## MAX-phase V₂CGe, (112̄0) face, film thickness 7.4 Å
r2SCAN+D3(BJ)-ATM results
density of states within about 0.2 eV of the Fermi energy: 0.717 states/eV per atom

## Hf2AlN MAX phase in P63/mmc, (10-10) surface, 13.7 Å film
GGA-PBEsol results
density of states within about 0.2 eV of the Fermi energy: 0.541 states/eV per atom

## Y₂Pt₃Cu in No. 194, (101̄0) face, film thickness 14.1 Å
optB88-vdW results
density of states within about 0.2 eV of the Fermi energy: 0.560 states/eV per atom

## Zr₃Ta₂C₅ in No. 12, (100) face, film thickness 18.7 Å
r2SCAN+SOC results
density of states within about 0.2 eV of the Fermi energy: 0.354 states/eV per atom

## Hf2Au3 in P4/nmm, (100) surface, 3.5 Å film
TM results
density of states within about 0.2 eV of the Fermi energy: 0.886 states/eV per atom

## MgNi2H3 in Cmce, (110) surface, 6.0 Å film
r²SCAN results
density of states within about 0.2 eV of the Fermi energy: 0.280 states/eV per atom

## Li, (0001) film, ~15 Å thick, outermost Li replaced by Ag
DFT-LDA results
density of states within about 0.2 eV of the Fermi energy: 0.382 states/eV per atom

## BaPd₂Al₅ in No. 71, (010) face, film thickness 18.3 Å
GGA-PBEsol results
density of states within about 0.2 eV of the Fermi energy: 0.421 states/eV per atom

## CoNi3 in P-6m2, (11-20) surface, 4.9 Å film
GGA-PBEsol results
density of states within about 0.2 eV of the Fermi energy: 1.643 states/eV per atom
spin polarization near the Fermi level: -74.66 %
largest on-site spin moment: 1.970 μ_B

## LaCoPdSb₂ in No. 129, (110) face, film thickness 9.0 Å
SCAN+rVV10 results
density of states within about 0.2 eV of the Fermi energy: 0.618 states/eV per atom

## Mg3YCu3, (0001) film, about 9 Å thick (on the ordered crystal's own axes)
HSE results
density of states within about 0.2 eV of the Fermi energy: 0.477 states/eV per atom

## HfNiP in P63/mmc, (11-20) surface, 5.5 Å film
r²SCAN results
density of states within about 0.2 eV of the Fermi energy: 0.719 states/eV per atom

## IrAg2CuAl4 in P3m1, (11-20) surface, 10.5 Å film
r2SCAN+SOC results
remark: doubtful: the cells may differ in a second way, such as a distortion that only some of them made, so their differences needn't come from the stated change
density of states within about 0.2 eV of the Fermi energy: 0.330 states/eV per atom

## CaZr₄Zn₅ in No. 123, (101) face, film thickness 13.2 Å
HSE results
density of states within about 0.2 eV of the Fermi energy: 0.518 states/eV per atom

## Zr₃Nb₂N₅ in No. 12
HSE results
density of states within about 0.2 eV of the Fermi energy: 0.251 states/eV per atom

## MgCo₂B₂ in No. 139, (100) face, film thickness 6.9 Å
GGA-PBEsol results
density of states within about 0.2 eV of the Fermi energy: 0.405 states/eV per atom

## NpIrSn in No. 189, (101̄0) face, film thickness 6.3 Å
GGA-PBEsol results
density of states within about 0.2 eV of the Fermi energy: 2.614 states/eV per atom
spin polarization near the Fermi level: 72.33 %
largest on-site spin moment: 3.517 μ_B

## TiW₂NbO₈ in No. 44, (010) face, film thickness 10.3 Å
GGA-PBEsol results
density of states within about 0.2 eV of the Fermi energy: 0.456 states/eV per atom

## V2MoCr in Fm-3m, (110) surface, 10.5 Å film
MS0 results
density of states within about 0.2 eV of the Fermi energy: 1.024 states/eV per atom

## Fe₂NiGa in No. 139, (100) face, film thickness 5.2 Å
HSE results
density of states within about 0.2 eV of the Fermi energy: 0.271 states/eV per atom
spin polarization near the Fermi level: -7.59 %
largest on-site spin moment: 3.175 μ_B

## Ag₂Cu₅ in No. 166
HSE results
density of states within about 0.2 eV of the Fermi energy: 0.222 states/eV per atom

## Ir₃CuZn₄ in No. 139, (100) face, film thickness 10.5 Å
rev-vdW-DF2 results
density of states within about 0.2 eV of the Fermi energy: 0.451 states/eV per atom

## Ti₂FeIr in No. 123
GGA-PBEsol results
density of states within about 0.2 eV of the Fermi energy: 0.696 states/eV per atom
average electron speed at the Fermi level: 3.283 10⁵ m/s
spin polarization near the Fermi level: 43.08 %
GH: 84.34 GPa
VRH Young's modulus: 224.0 GPa
C11: 345.7 GPa

## Zn₂SnAs₃ in No. 9, (010) face, film thickness 12.2 Å
GGA-PBEsol results
density of states within about 0.2 eV of the Fermi energy: 0.438 states/eV per atom